## (-111)-oriented monoclinic HfO₂ after surface hydroxylation (2.3 × 10¹⁴ terminal and 2.3 × 10¹⁴ bridging OH groups/cm²), C atom (in C8H13HfO; bonded to 3 H and C) of the adsorbed product of the step O-H* + Hf(MeCp)2Me(OMe) → O-Hf(MeCp)Me(OMe)* + MeCpH, surface coverage 0.76 nm⁻²
r2SCAN ΔSCF on r2SCAN+rVV10 geometries results
remark: not checked against measurements; the product may have lower forms
core-level C 1s binding-energy shift (relative to C bonded to 3 H and C in gaseous Hf(MeCp)2Me(OMe)): -0.34 eV
initial-state part of the C 1s shift (relative to C bonded to 3 H and C in gaseous Hf(MeCp)2Me(OMe)): 0.46 eV

## cubic ordered ZnSe₀.₂₅S₀.₇₅ (P-43m), N replacing Se (N_Se), ordered alloy
HSE06 results
distance from the N atom to its nearest neighbour, S (charge +1): 1.82 Å
displacement of the N atom from the lattice site (charge +1): 1.14 Å
distance from the N atom to its nearest neighbour, Zn (charge -1): 1.96 Å
displacement of the N atom from the lattice site (charge -1): 0.01 Å

## the reaction Ni(dmap)2* → Ni(CH3N(CH3)CH2C(CH3)O)(dmap)* + H* on Al-terminated NiAl(100), dmap: 1-dimethylamino-2-propoxide
harmonic transition-state theory on RPBE//rev-vdW-DF2 results
remark: the barrier may be too low, as DFT didn't follow the whole path
log10 of the reaction probability per collision from the gas (300 °C): 0.0

## one Re atom on free-standing monolayer 1H-MoS2 with three empty S columns about one ring
HSE06+rVV10 on r2SCAN+rVV10 geometries results
remark: not checked against measurements; a trap on the path costs more to leave; leaving the opening costs more
barrier to pass through the sheet from where it lands: 0.89 eV

## GaAlSb2 (P-4m2), interstitial Ti, an ordered alloy
r2SCAN+rVV10 with HSE06 band edges results
remark: a lower state may be missing; spin-orbit coupling matters here, and is left out; less sure for a partly filled d or f shell; a charge may not be stable
transition level above valence band (+2/+1): 0.18 eV
transition level below conduction band (+2/+1): 0.91 eV

## otherwise clean Ge(001)-2×1, strained by −1.5% in its plane, reaction SiH2Cl* → SiH2* + Cl* (decomposition of an adsorbed fragment; the group's Cl moves to a surface Ge atom that is three or more bonds from its site, and its Si atom bonds to a surface Ge atom that is two bonds from its site) at the two atoms of one dimer (Ge-SiH2Cl and Ge-Cl), 2.48 nm² cell
HSE06-D3(BJ)//r2SCAN+rVV10 results
remark: not checked against measurements; a state with two lone dangling bonds may have a lower, spin-polarized form; the reference surface relaxed to a lower form
reaction energy: 0.49 eV

## reaction of WF₆(g) with 3/4 Si₂H₆(g) to give W(s), 3/2 SiF₄(g) and 9/4 H₂(g)
r2SCAN+rVV10//rev-vdW-DF2 results
remark: this method missed its lab check, putting depositions too far uphill
electronic reaction energy: -5.47 eV
reaction free energy with each gas at 1 bar (200 °C): -6.51 eV
reaction free energy with each gas at 1 bar (300 °C): -6.71 eV
reaction free energy with each gas at 1 bar (400 °C): -6.91 eV

## clean (001)-oriented C54 TiSi₂ surface, C atom (bonded to 3 H and C, and to Ti of the surface; one of 2 alike) of intact adsorbed Ti(OiPr)4, surface coverage 0.64 nm⁻²
r2SCAN ΔSCF on r2SCAN+rVV10 geometries results
remark: not checked against measurements; the thin slab distorts; the surface is metastable, as it has a lower form
core-level C 1s binding-energy shift (relative to C bonded to 3 H and C in gaseous Ti(OiPr)4, after adding the adsorbate-free surface's work function): -1.32 eV
initial-state part of the C 1s shift (relative to C bonded to 3 H and C in gaseous Ti(OiPr)4, after adding the adsorbate-free surface's work function): 1.00 eV
final-state (screening) part of the C 1s shift (relative to C bonded to 3 H and C in gaseous Ti(OiPr)4, after adding the adsorbate-free surface's work function): -2.32 eV

## gas-phase ligand exchange Ti(CH3)CpCl2 + Al(CH3)3 → Ti(CH3)2CpCl + Al(CH3)2Cl
ωB97M-V//ωB97X-D3(BJ) results
remark: not checked against measurements
reaction enthalpy at 298 K: 10.1 kJ/mol
Gibbs energy of reaction at 100 °C and 1 bar: 6.1 kJ/mol
Gibbs energy of reaction at 200 °C and 1 bar: 4.6 kJ/mol
Gibbs energy of reaction at 300 °C and 1 bar: 3.0 kJ/mol
Gibbs energy of reaction at 400 °C and 1 bar: 1.4 kJ/mol

## CO-precovered Ir(111) (7.8 CO per nm²) with adsorbed CH₂CH₂I, slab area 1.03 × 10⁻¹⁴ cm² per cell
rev-vdW-DF2 results
remark: the layer rearranges into a higher form than its reference, and a lower one may exist
shortest bond from adsorbate C to surface Ir: 2.17 Å
shortest bond from adsorbate I to surface Ir: 2.74 Å
longest C-H bond length within the adsorbate: 1.11 Å
C-C bond length within the adsorbate: 1.49 Å
C-I bond length within the adsorbate: 2.29 Å

## amorphous Ga-Zn oxide (Ga:Zn = 1:1), Zn atom (bonded to 4 O; 3.80 Å from the defect) at an O vacancy (charge +2; the missing O was bonded to 3 Ga; nearest metals Ga at 1.8 Å, Ga at 1.8 Å, Ga at 2.3 Å, Zn at 3.3 Å and Zn at 3.4 Å)
HSE06 on r2SCAN geometries results
remark: such values missed their lab check; a learned potential made the glass; includes a lasting rearrangement of the glass
quadrupole coupling C_Q of ⁶⁷Zn: 12.9 MHz

## the reaction SiCH3* → CH3* + Si* on Mo/Si-terminated tetragonal MoSi2(110)
harmonic transition-state theory on r2SCAN+rVV10//rev-vdW-DF2 results
remark: the same calculation in rev-vdW-DF2 missed its lab check on barriers
log10 of the forward rate constant in s⁻¹ (200 °C): -0.6
log10 of the forward rate constant in s⁻¹ (300 °C): 1.7
log10 of the forward rate constant in s⁻¹ (400 °C): 3.2
log10 of the backward rate constant in s⁻¹ (300 °C, per site at unit coverages): 7.4